Calculated properties

Within GGA-PBEsol, a (010) film of NiYb (about 10 Å thick, with Cu for the outermost Ni) (remark: doubtful: the average over energy may be far from the value at the Fermi level itself, and can even change the other way) is found to have an average DOS within approximately ±0.2 eV of the Fermi level of 6.747 states/eV per atom.
A cadmium-on-niobium substitution (Cd_Nb) in D022 NbPd₃ (x_Cd = 20%) was studied in r²SCAN, where its unit cell dimension a equals 3.933 Å, its c-axis lattice parameter equals 7.968 Å, its average nearest-neighbor distance at the 12-coordinate dopant site equals 2.836 Å and its ΔV_atom/V_atom equals 0.897 %.
The (110) surface of tetragonal CoPdPt₄ [P4/mmm] (5.8 Å thick film) was studied in r²SCAN, where its net spin moment equals 0.6 Bohr magnetons per atom.
Within r²SCAN, Y5TeSe5 [C2/m] is found to have an E_form of -2.0 eV atom⁻¹.
A (001)-oriented film of SiTaZr (roughly 7 angstroms thick, using the ordered phase's crystallographic axes) was studied in LDA, where its average DOS within approximately ±0.2 eV of the Fermi level equals 0.677 states/eV per atom.
The (100) surface of monoclinic Ba₂Bi₂In₃ [C2/m] (11.5 Å thick film) was studied in r²SCAN, where its work function Φ equals 3.3 eV.
Within HSE, Hg substituting for Ag in AgCu2PS4 [Pmn21] (1 in 4) (remark: doubtful) is found to have a theoretical width of the largest electronic gap close to EF of 1.054 eV.
tetragonal AlCu₂S₄Tl [I4̄] was studied in HSE, where its mean atomic volume equals 20 Å³/atom.
Within HSE, the (010) surface of orthorhombic LaO₂ [Amm2] (3.7 Å thick film) is found to have a surface energy γ of 0.7 J m-2.
Within r²SCAN, the (112̄0) surface of rhombohedral C₂Nb₂Ta [R3̄m] (6.3 Å thick film) is found to have a mean nearest-neighbour distance of 2.084 Å, a distance between the top and bottom atomic planes of the slab of 4.664 Å and a separation of the closest pair of atoms of 2.005 Å.
A neutral native cobalt interstitial (Coᵢ) in tetragonal Al₂Co [P4/mmm] (supercell size: 24 atoms) was studied in LDA, where its average DOS within approximately ±0.4 eV of the Fermi level equals 0.436 states/eV per atom.
A neutral vacancy on the calcium sublattice (V_Ca) (12-fold site) in monoclinic AgCa₅ [C2/m] (36-atom host supercell, Ca-rich regime) was studied in optB88-vdW (remark: doubtful: it includes the strain energy of another functional's geometry), where its energy of formation equals 1.4 eV.
Within PET-OMat-S (machine-learned potential), tetragonal Au₄Cu [I4/m] is found to have an E_form of 0.0 eV atom⁻¹.
A neutral arsenic antisite on the gallium site (As_Ga) (site 3 of 5) in trigonal AlAs₃Ga₅Sb₃ [P3m1] (48-atom supercell, referenced to the pure elements) was studied in LDA (remark: doubtful: it includes the strain energy of another functional's geometry), where its energy of formation equals 1.4 eV.
Within N12, monoclinic CaGeN₂SiSr [Pm] is found to have a mean atomic volume of 16 Å³/atom.
A phosphorus-on-selenium substitution (P_Se) in tetragonal AgGaSe₄Zn₂ [I4̄2m] (substitution level 1/16) was studied in HSE, where its theoretical width of the largest electronic gap close to EF equals 1.635 eV and its theoretical energy gap between occupied and unoccupied states equals 0.000 eV.